First-principles data

When the reaction Ru(chd)(CO)2* + H2 → Ru(chd)(CO)2(H2) (which leaves the surface) on amorphous Al₂O₃ at an OH density of 7.2 per nm² with adsorbed Ru(chd)(CO)₂*, formed by loss of CO from Ru(chd)(CO)₃ (simulation cell cross-section 1.11 nm²) is calculated with r2SCAN+rVV10 (remark: one patch of a glass that a learned potential made; the saddle may be that of another motion; the slab has a lower form), the Ru-H distance at the transition state (a bond that the reaction forms) is 2.62 Å, the Ru-O distance at the transition state (a bond that the reaction breaks) is 3.16 Å, the lower bound on the transition state's imaginary frequency is 28 cm-1 and the zero-point correction to the transition-state energy (relative to the separated reactants) is 0.06 eV.